DFT results

## orthorhombic nickel germanide, +0.75% biaxial strain in the (001) plane
GGA-PBE results
longest Ge–X distance (X = first-shell neighbor): 2.520 Å
εzz (z normal to the (001) plane): -0.743 %

## triclinic SnSiGeO6 in P1, No. 1, -4.5% biaxial strain in the (001) plane
r²SCAN results
longest Ge–X distance (X = first-shell neighbor): 1.753 Å
εzz (z normal to the (001) plane): 2.347 %

## monoclinic PdNi3Ge2Si2 in Pm, No. 6, +2% biaxial strain in the (001) plane
GGA-PBE results
longest Ge–X distance (X = first-shell neighbor): 2.821 Å
εzz (z normal to the (001) plane): -2.345 %

## Ge4SSe3 in Pm, +0.5% biaxial strain in the (001) plane
rev-vdW-DF2 results
longest Ge–X distance (X = first-shell neighbor): 2.606 Å
εzz (z normal to the (001) plane): -0.192 %

## monoclinic W4GeSi7 in Pm, No. 6, +1.6% biaxial strain in the (001) plane
GGA-PBE results
longest Ge–X distance (X = first-shell neighbor): 2.714 Å
εzz (z normal to the (001) plane): -0.534 %

## orthorhombic SnGeSi4 in Imm2, No. 44, +0.5% biaxial strain in the (001) plane
GGA-PBEsol results
longest Ge–X distance (X = first-shell neighbor): 2.426 Å
εzz (z normal to the (001) plane): -0.416 %

## Si2GeP4 in P21/m, +4.5% uniaxial strain along [001]
r²SCAN results
longest Ge–X distance (X = first-shell neighbor): 2.378 Å
⟨ε⊥⟩: -1.555 %

## monoclinic SnGeSSe in P2_1/m, No. 11, -1.5% biaxial strain in the (001) plane
rev-vdW-DF2 results
longest Ge–X distance (X = first-shell neighbor): 2.629 Å

## GeSi5 in C2/m, +2.4% biaxial strain in the (100) plane
GGA-PBEsol results
longest Ge–X distance (X = first-shell neighbor): 2.435 Å
εzz (z normal to the (100) plane): -1.716 %

## orthorhombic germanium telluride
rev-vdW-DF2 results
longest Ge–X distance (X = first-shell neighbor): 3.116 Å

## GeSi3 in Fmm2
GGA-PBEsol results
longest Ge–X distance (X = first-shell neighbor): 2.434 Å

## orthorhombic Ge2Si in Imm2, No. 44, at 2 GPa
GGA-PBEsol results
longest Ge–X distance (X = first-shell neighbor): 2.434 Å
volume change: -2.411 %

## Pd2Ni2SiGe3 in Pm, -3% biaxial strain in the (001) plane
GGA-PBEsol results
longest Ge–X distance (X = first-shell neighbor): 2.766 Å
εzz (z normal to the (001) plane): 3.851 %

## monoclinic GeSi11 in Cm, No. 8, +2.4% biaxial strain in the (001) plane
GGA-PBE results
longest Ge–X distance (X = first-shell neighbor): 2.466 Å
εzz (z normal to the (001) plane): -1.383 %

## Ir2Ni2SiGe3 in Pm, at 4 GPa
GGA-PBEsol results
longest Ge–X distance (X = first-shell neighbor): 2.798 Å
volume change: -2.091 %

## orthorhombic PtNiGeSi in Pmn2_1, No. 31, +1.6% uniaxial strain along [001]
GGA-PBEsol results
longest Ge–X distance (X = first-shell neighbor): 2.813 Å
⟨ε⊥⟩: -0.520 %

## Ge2BiSb3Te8 in Pm, -0.75% biaxial strain in the (001) plane
rev-vdW-DF2 results
longest Ge–X distance (X = first-shell neighbor): 2.864 Å
εzz (z normal to the (001) plane): 0.846 %

## monoclinic GeSi2N4 in P2_1/m, No. 11, +2% uniaxial strain along [010]
GGA-PBEsol results
longest Ge–X distance (X = first-shell neighbor): 1.852 Å
⟨ε⊥⟩: -0.392 %

## orthorhombic ZrGeTe4 in Cmc2_1, No. 36, -1.2% uniaxial strain along [001]
r2SCAN+D3(BJ) results
longest Ge–X distance (X = first-shell neighbor): 2.844 Å
⟨ε⊥⟩: 0.338 %

## Ge2HfSiN4O2 in P1, +2% uniaxial strain along [010]
GGA-PBE results
longest Ge–X distance (X = first-shell neighbor): 1.894 Å
⟨ε⊥⟩: -0.637 %

## monoclinic Ge2BiSbTe5 in Cm, No. 8, -0.75% biaxial strain in the (001) plane
r²SCAN results
longest Ge–X distance (X = first-shell neighbor): 3.419 Å
εzz (z normal to the (001) plane): 0.415 %

## TaWMo2Ge4Si4 in Imm2, at 20 GPa
GGA-PBE results
longest Ge–X distance (X = first-shell neighbor): 2.680 Å
volume change: -8.702 %

## orthorhombic SnSi3CGe3 in Amm2, No. 38, +1% uniaxial strain along [010]
GGA-PBEsol results
longest Ge–X distance (X = first-shell neighbor): 2.658 Å

## W2MoGeSi5 in Cm, +3% uniaxial strain along [001]
GGA-PBE results
longest Ge–X distance (X = first-shell neighbor): 2.718 Å
⟨ε⊥⟩: -0.570 %